First-principles data

With TM, we obtain for the (001) face of monoclinic ScGaO3 (space group C2/c) (slab thickness = 7.9 Å) an ionization potential of 6.26 eV.
With WC, we obtain for the (11-20) face of rhombohedral MgHg3SeTe3 (space group R3m) (slab thickness = 9.1 Å) an ionization potential of 5.32 eV.
Calculations on the (11-20) face of trigonal MgZn2N2 (space group P-3m1) (slab thickness = 6.6 Å) with r2SCAN+D3(BJ) yield an ionization potential of 4.59 eV.
Calculations on a sheet of MgB2F8 (space group C2/m) (2 layers) with mTASK yield an ionization potential of 11.12 eV.
Calculations on the (110) face of tetragonal Mg2SSe (space group I-42d) (slab thickness = 6.1 Å) with HISS yield an ionization potential of 6.91 eV.
Calculations on the (110) surface of KNaPdSe2 (space group Cmc21) (14.3 Å film) with PBEsol yield an ionization potential of 3.74 eV.
Calculations on a thin (110)-oriented layer of Ca3SnSe4 (~12 Å thick ({100} of the parent cubic lattice), outermost Ca replaced by Mg) with r2SCAN yield an ionization potential of 4.89 eV.
Calculations on a 2D sheet of orthorhombic SnGeTe2 (space group Pmc2_1) (number of layers: 2) with MGGAC (remark: doubtful: the cells may differ in a second way, such as a distortion that only some of them made, so their differences needn't come from the stated change) yield an ionization potential of 4.01 eV.
With HSE06, we obtain for the (100) face of orthorhombic MgCdSSe (space group Pmn2_1) (slab thickness = 10.4 Å) an ionization potential of 6.61 eV.
With r2SCAN, we obtain for the (100) face of orthorhombic In2Al3P2As3 (space group Imm2) (slab thickness = 6.1 Å) an ionization potential of 5.30 eV.
With HSE06, we obtain for the (010) face of monoclinic Cd2Hg3STe4 (space group Cm) (slab thickness = 6.8 Å) an ionization potential of 5.63 eV.
With rMS-RPBEl, we obtain for a neutral At-site vacancy (next to 1 Mg and 2 Sn) in a sheet of MgSnAt4 (36-atom host supercell) an ionization potential of 4.38 eV.
With HISS+SOC, we obtain for the (0001) surface of Ca3InN3 (space group P63/m) (5.0 Å film) an ionization potential of 4.74 eV.
With r2SCAN, we obtain for the (11-20) surface of SnZrBr6 (space group R-3) (13.6 Å film) (remark: doubtful: the cells may differ in a second way, such as a distortion that only some of them made, so their differences needn't come from the stated change) an ionization potential of 7.09 eV.
With TASK, we obtain for the (110) surface of Zn2SnSiN4 (space group Pmn21) (8.4 Å film) an ionization potential of 4.59 eV.
With r2SCAN+SOC, we obtain for the (11-20) face of rhombohedral NaLuSe2 (space group R-3m) (slab thickness = 10.0 Å) an ionization potential of 4.91 eV.
Calculations on the (010) surface of YGe2NbO6 (space group Amm2) (6.2 Å film) with PBEsol yield an ionization potential of 6.25 eV.
Calculations on the (11-20) face of rhombohedral CdZn4Se2Te3 (space group R3m) (slab thickness = 4.2 Å) with HSE06 yield an ionization potential of 6.12 eV.
Calculations on the (11-20) face of trigonal Ta2VO6 (space group P-31m) (slab thickness = 10.3 Å) with HSE12s yield an ionization potential of 5.76 eV.
Calculations on the (10-10) face of trigonal GaSiO3 (space group P-31m) (slab thickness = 8.1 Å) with HSE06 yield an ionization potential of 8.20 eV.
With HSE12s, we obtain for the (11-20) face of rhombohedral KScSe2 (space group R3m) (slab thickness = 5.9 Å) an ionization potential of 4.82 eV.
With PBEsol, we obtain for the (11-20) face of rhombohedral Ba2SeTe (space group R-3m) (slab thickness = 19.0 Å) an ionization potential of 3.97 eV.
With PBEsol, we obtain for the (001) surface of FeTi2O5 (space group Cmcm) (10.0 Å film) an ionization potential of 3.92 eV.
Calculations on the (11-20) face of rhombohedral Al5As2Sb3 (space group R3m) (slab thickness = 8.4 Å) with SOGGA yield an ionization potential of 4.97 eV.